Simulation summary

Mo (110), bare, reaction Mo(NMe2)4 → C8H23MoN4* + H* (by C-H scission; Mo(NMe2)4 = tetrakis(dimethylamido)molybdenum) at a full inhibitor layer of acetylacetone (enol) (bound by Hacac → C5H7O2* + ½ H2; 3.3 per nm²), supercell area of 1.54 nm² by r2SCAN+rVV10 (remark: an unconfirmed saddle) -> reacting C-H distance at the transition state 1.78 Å, reacting H-Mo distance at the transition state 2.03 Å, reacting C-Mo distance at the transition state 3.85 Å
W (110), bare, reaction Mo(PhEt)2 → C16H19Mo* + H* (by C-H scission; Mo(PhEt)2 = bis(ethylbenzene)molybdenum) at a full inhibitor layer of ethanol (bound by EtOH → C2H5O* + ½ H2; 6.7 per nm²), supercell area of 1.48 nm² by r2SCAN+rVV10 (remark: an unconfirmed saddle) -> reacting C-H distance at the transition state 1.53 Å, reacting H-W distance at the transition state 2.17 Å, reacting C-W distance at the transition state 2.47 Å
Ru (0001), bare, reaction Hf(NMe2)4 → C8H23HfN4* + H* (by C-H scission; Hf(NMe2)4 = tetrakis(dimethylamido)hafnium) at a full inhibitor layer of chlorotrimethylsilane (bound by SiMe3Cl → SiC3H8Cl* + ½ H2; 1.9 per nm²), less one molecule per cell,, supercell area of 1.57 nm² by r2SCAN+rVV10 (remark: the inhibitors move aside, over an unknown barrier; the reference layer relaxed to a lower form) -> reacting C-H distance at the transition state 1.53 Å, reacting H-Ru distance at the transition state 1.65 Å, reacting C-Ru distance at the transition state 2.28 Å
Cu (111), bare, reaction Ru(EtCp)2 → C14H17Ru* + H* (by C-H scission; Ru(EtCp)2 = bis(ethylcyclopentadienyl)ruthenium) at a full inhibitor layer of hexanethiol (bound by HexSH → C6H13S* + ½ H2; 6.1 per nm²), less one molecule per cell,, supercell area of 1.48 nm² by r2SCAN+rVV10 (remark: an unconfirmed saddle; the inhibitors move aside, over an unknown barrier) -> reacting C-H distance at the transition state 1.83 Å, reacting H-Cu distance at the transition state 1.61 Å, reacting C-Cu distance at the transition state 2.20 Å